| Formula | Space group | Theory | r2SCAN high-frequency relative permittivity |
|---|---|---|---|
| Cu2HgSiSe3S | Cm | r2SCAN | 10.48 |
| orthorhombic LaScO3 | Pnma | r2SCAN | 4.63 |
| ReAlGe | #107 | r2SCAN | 18.95 |
| Cs2SiAs2 | #72 | r2SCAN | 5.50 |